Formula	Space group	Case	Method	Remark	Result
Pd8Sn	I4/mmm	-	r2SCAN meta-GGA	-	cell length a 8.367 angstrom; c 3.967 angstrom; density 11.60 g/cm^3; average distance from each atom to its closest neighbor 2.782 angstrom; shortest interatomic contact 2.774 angstrom
LaCr6S8	R-3	neutral B in an interstitial position, 30-atom host supercell, chemical potentials taken from the elemental phases	r2SCAN meta-GGA	doubtful: it includes the strain energy of another functional's geometry	defect formation energy 3.0 eV